DFT results

Task: estimate the r²SCAN+rVV10//rev-vdW-DF2 result for SiCl₃N(CH₃)₂(ads) on CoSi₂(111) with Si termination (remark: the same calculation in rev-vdW-DF2 missed its lab check on binding energies).
Answer: harmonic free energy of adsorption at 10 Pa (200 °C) 0.70 eV, harmonic free energy of adsorption at 10 Pa (300 °C) 0.97 eV and harmonic free energy of adsorption at 10 Pa (400 °C) 1.24 eV

Q: What does DFT-HSE06 give for N_O in a-InGaZnO₄ (O site originally coordinated by Ga (1.89 Å), Zn (1.95 Å) and In (2.12 Å), EF at the CBM, referenced to ½N₂ and ½O₂) (remark: a learned potential made the glass; not checked against measurements, and a related check on crystals missed; one site in one model; includes a lasting rearrangement of the glass)?
A: The formation energy (charge +1) is 5.68 eV.

Task: estimate the r²SCAN-D4//ωB97X-D3(BJ) result for the gas-phase dissociation IrCp(C2Me2) → IrCp + MeC≡CMe (C2Me2: 2-butyne) (remark: not checked against measurements).
Answer: bond dissociation energy at 0 K 4.47 eV

Task: estimate the DFT-r2SCAN result for Nb₂SnC MAX phase [P6₃/mmc] (r²SCAN geometry).
Answer: mean Fermi velocity 7.16 ×10⁵ m/s

Task: estimate the rev-vdW-DF2 result for an ordered monolayer of the thiol C7H8S (R-SH → RS* + H*, R = benzyl, H* on a surface anion) on clean monoclinic HfO₂(-111) (remark: this kind of calculation missed its lab check; at one density or more, protons moved, so the layer isn't quite the equation's product).
Answer: packing density with the lowest energy per molecule (out of 2.29 and 4.58) 2.29 molecules/nm²

Task: estimate the HSE06 on r²SCAN geometries result for an In atom (bonded to 6 O; 2.82 Å from the defect) at interstitial H (charge -1; as a hydroxyl; nearest metals In at 2.6 Å, Ga at 2.6 Å, Ga at 2.8 Å, In at 2.8 Å and In at 3.1 Å) in amorphous phase of In-Ga-Zn-O with 10:1:1 cation stoichiometry (remark: such values missed their lab check, which had only other elements; a learned potential made the glass; it may ionize in a larger cell; metals trap two of the electrons, and in HSE06 such forms are almost never as stable as charge +1; includes a lasting rearrangement of the glass).
Answer: quadrupole coupling C_Q of ¹¹⁵In 195 MHz

Q: What does ωB97M-V//ωB97X-D3(BJ) give for the protolytic elimination of HCl from RhCl(PF₃)₂ + N₂H₄ to form Rh(NH₂NH)(PF₃)₂ in the gas phase?
A: The Eckart tunneling factor at the highest transition state (100 °C) is 1, the Eckart tunneling factor at the highest transition state (200 °C) is 1, the Eckart tunneling factor at the highest transition state (300 °C) is 1 and the Eckart tunneling factor at the highest transition state (400 °C) is 1.

Q: What does r²SCAN+rVV10 give for polar orthorhombic HfO₂ (space group 29) with cation-site Gd at 12.5% and compensating O vacancies on 3.12% of the O sublattice (zero stress, single Hf₂₈Gd₄O₆₂ SQS, single domain, axis 1 ∥ long axis, axis 3 ∥ P (fluorite reference)) (remark: not checked against measurements)?
A: The elastic constant C44 is 80 GPa, the elastic constant C55 is 59 GPa and the elastic constant C66 is 106 GPa.

Task: estimate the rev-vdW-DF2//PBE0-D3(BJ) result for the gas-phase reaction AlH(N(CH3)2)2 → AlH(N(CH3)2)(CH3N) + CH3 (remark: not checked against measurements).
Answer: reaction enthalpy at 298 K 355.4 kJ/mol

Q: What does DFT-PBEsol give for MgAlSi [Pnma] (crystal structure from r2SCAN, cell edges b, a, c in order of increasing length)?
A: The ballistic conductance per area (across the (001) plane) is 0.591 ×10¹⁵ S/m², the ballistic conductance per area (across the (100) plane) is 0.317 ×10¹⁵ S/m², the ballistic conductance per area (across the (010) plane) is 0.677 ×10¹⁵ S/m², the ballistic conductance per area (across the (110) plane) is 0.605 ×10¹⁵ S/m², the ballistic conductance per area (across the (101) plane) is 0.444 ×10¹⁵ S/m² and the ballistic conductance per area (across the (011) plane) is 0.647 ×10¹⁵ S/m².

Q: What does B2GP-PLYP-D3(BJ)//ωB97X-D3(BJ) give for the gas-phase dissociative electron attachment e⁻ + WO2H → WO2⁻ + H (remark: not checked against measurements; spin-contaminated)?
A: The thermochemical threshold energy at 0 K is 1.32 eV.

Task: estimate the optB88-vdW//rev-vdW-DF2 result for the reaction HCOOH* → HCOO* + H* on Ru(0001) precovered with 1.9 (EtCp) per nm² (1.59 nm² cell) (remark: the same calculation in rev-vdW-DF2 missed its lab check on clean surfaces' barriers; the clean surface's cell may differ in width).
Answer: energy of the transition state less that on the clean surface, both relative to the gas -0.15 eV

Task: estimate the r²SCAN+rVV10 result for imidazole adsorbed on Si(100)-(2×1), with one H on each dimer atom (adsorbed without dissociation, 0.85/nm²).
Answer: deformation energy of the surface 0.01 eV, deformation energy of the adsorbate 0.00 eV, interaction energy of the deformed adsorbate and surface -0.31 eV and nonlocal dispersion term of the adsorption energy -0.19 eV

Q: What does DFT-PBEsol give for Fe_Mo at the 1/2⟨111⟩ edge dislocation in Mo [Im-3m] (1/2⟨111⟩(110) slip system, dislocation line along ⟨112⟩, one defect every 7.7 Å along the dislocation)?
A: The distance from Fe to its nearest atom (in the bulk) is 2.7 Å, the Löwdin charge of Fe (in the bulk) is 0.49 e and the Hirshfeld moment of Fe (in the bulk) is 2.28 μB.

Task: estimate the DFT-r2SCAN result for an O atom (neighbours Ga at 1.89 Å (which has 5 O), Ga at 2.05 Å (5 O), Ga at 2.07 Å (4 O), Ga at 2.16 Å (5 O); 3.45 Å from the defect) at an O vacancy (charge +2; the missing O was bonded to 3 Ga; nearest metals Ga at 2.4 Å, Ga at 2.5 Å, Ga at 2.6 Å, Ga at 3.5 Å and Ga at 3.5 Å) in a-Ga₂O₃ (remark: such values missed their lab check; a learned potential made the glass; includes a lasting rearrangement of the glass).
Answer: quadrupole coupling C_Q of ¹⁷O 3.65 MHz and field-gradient asymmetry η 0.86

Task: estimate the ωB97M-V without VV10//ωB97X-D3(BJ) result for gaseous SiH3(NiPr2) (name: (diisopropylamino)silane (DIPAS)) (remark: not checked against measurements).
Answer: mean static electronic polarizability 16.4 Å³

Q: What does PBEsol on r²SCAN+rVV10 geometries give for a rutile-type TiO₂–SnO₂ superlattice with (101) interfaces (2/1 cation-layer sequence, stress-free, sp. gr. P21/c, ideal rutile axis convention) (remark: this method missed its lab check; the rutile cell can't hold a distortion that may lower it)?
A: The optical permittivity along a is 5.75, the optical permittivity along b is 5.83 and the optical permittivity along c is 6.76.

Task: estimate the rev-vdW-DF2 result for an ordered monolayer of the amine C6H7N (R-NH2 → RNH2*, R = phenyl) on pristine anatase TiO₂(101) (molecules packed at 2.58 per nm², 1 to a cell) (remark: this kind of calculation missed its lab check; such tilts were far too large).
Answer: tilt of the tails from the surface normal 61 degrees

Task: estimate the DFT-r2SCAN result for an O atom (bonded to 3 Ga at 1.86 to 1.94 Å) in amorphous In-Ga-O with In:Ga = 1:1 (quenched, defect-free, sample ID 1) (remark: such values missed their lab check; a learned potential made the glass).
Answer: quadrupole coupling C_Q of ¹⁷O 6.49 MHz and field-gradient asymmetry η 0.35

Task: estimate the DFT-PBEsol result for the Σ7 (321)[-111] symmetric tilt grain boundary in CsCl-type IrAl (remark: not checked against measurements).
Answer: grain boundary energy 1.155 J/m²

Task: estimate the HSE06 on r²SCAN geometries result for an H atom (neighbours Zn at 1.69 Å (which has 3 O), Zn at 1.76 Å (4 O); nearest O at 2.41 and 2.55 Å) at an O vacancy holding one H (charge 0; as H on metal; the missing O was bonded to 1 In and 2 Zn; nearest metals In at 1.7 Å, Zn at 2.2 Å, Zn at 2.5 Å, Zn at 2.6 Å and Zn at 3.1 Å) in amorphous In-Zn oxide (In:Zn = 1:5) (remark: a learned potential made the glass; this form is never the stable one in HSE06).
Answer: net s spin on the atom (in its PAW sphere) 0.015 electrons

Task: estimate the ωB97M-V//ωB97X-D3(BJ) result for gaseous SiF2(dmae) (name: (2-dimethylaminoethoxo)difluorosilicon) (remark: not checked against measurements).
Answer: adiabatic ionization energy 4.69 eV

Q: What does RPBE//rev-vdW-DF2 give for CH3NCH adsorbed on Co(0001) (remark: the same calculation in rev-vdW-DF2 missed its lab check)?
A: The formation energy (against CH4(g), NH3(g) and H2(g)) is 3.02 eV.

Task: estimate the r²SCAN+rVV10 result for an O atom (bonded to C) of intact adsorbed Co(CO)3(NO) on clean RuAl(110) slab (adsorbed at a surface density of 1.00 × 10¹⁴ per cm²) (remark: at best metastable, as a reacted form is lower).
Answer: bond length O-C 1.14 Å and height above the adsorbate-free surface's top heavy atom 4.6 Å